Crystal & Case & Functional & max. harmonic vib. freq. [cm^-1] \\
\hline
[Ni(C$_{10}$H$_{13}$N$_{2}$O$_{8}$)]- in aqueous media & distorted octahedral, triplet, ligand bound by 2 amine N and 4 carboxyl O, protonated at carboxyl O; ligand, in any protonation state: ethylenediaminetetraacetate & B3LYP-D4/C-PCM with no outer waters & 3678 \\
aqueous [Ti(C3H2O4)2(OH)2]²⁻ & octahedral, singlet, ligand bound by 4 carboxyl O; ligand, in any protonation state: malonate & B3LYP-D4/C-PCM with no outer waters & 3805 \\
aqueous [Bi(C6H4O2)(OH)(H2O)2] & roughly square pyramidal, singlet, ligand bound by 2 phenolic O; ligand, in any protonation state: catecholate & B3LYP-D4/C-PCM with no outer waters & 3831 \\
[Hg(C$_{5}$H$_{7}$O$_{2}$)(H$_{2}$O)$_{3}$]⁺(aq) & roughly seesaw, singlet, ligand bound by 1 C; ligand, in any protonation state: acetylacetonate & B3LYP-D4/C-PCM with no outer waters & 3840 \\